Calculated properties

We ran r2SCAN+rVV10 on La$_{4}$Se$_{2}$I$_{3}$ (space group No. 164) and found that its work function of the lowest termination of the easiest face is 3.88 eV.

When Ca4HfN4 (space group P-1) is calculated with HSE06 with spin-orbit coupling where it matters, averaged at 300 K, over all directions, the mean hole mass in HSE06 is 2.56 mₑ.

We ran r2SCAN meta-GGA on Ag$_{2}$Al$_{3}$ (space group No. 71) and found that its formation energy is -0.01 eV/atom.

We ran r2SCAN meta-GGA on FePdSb$_{6}$ (space group No. 201) and found that its calculated band gap is 0.00 eV.

We ran the study of a defect (r2SCAN, against HSE06's band edges) on an As interstitial defect in lead disulfide (space group No. 140) and found that its defect's formation energy in mid-gap, under the growth that favours it is 1.66 eV and its interstitial's formation energy in mid-gap, from its element is 1.17 eV.

We ran HSE06 hybrid DFT on MgMoN2 (space group P63/mmc) and found that its calculated band gap is 1.22 eV.

When La$_{4}$Te$_{2}$I$_{3}$ (space group No. 164) is calculated with optB86b-vdW, the magnetic moment is 0.00 μB/atom.

We ran r2SCAN meta-GGA on a (0001)-oriented L11 PdPt surface (space group No. 166) and found that its surface energy is 1.62 J/m2.

When Mg$_{2}$VO$_{3}$ (space group No. 139) (ion: Na, by: interstitial, directions: 1) is calculated with HSE06 (on a learned potential's structures, which DFT didn't relax again where its forces were small, with any size correction from that potential's own relaxations, and in HSE06's lattice) (remark: here with no correction for the supercell's size), the migration barrier for interstitial Na along the easiest path, by HSE06 is 0.484 eV.

When double perovskite Cs$_{2}$NaYBr$_{6}$ is calculated with r2SCAN+rVV10, the density is 4.04 g/cm³, the energy above competing phases is -11 meV/atom and the cohesive energy is 3.70 eV/atom. Experiment gives Cs2NaYBr6 (Fm-3m) a density of 3.9 g/cm³ (Ce-doped).

When a neutral Se vacancy in CsYHgSe3 (space group Cmcm) (Se-rich) is calculated with r2SCAN+rVV10, the formation energy is 1.82 eV.

We ran r2SCAN meta-GGA on Lu2Co2Al (space group Immm) and found that its energy of the cheapest swap of two unlike atoms is 0.95 eV.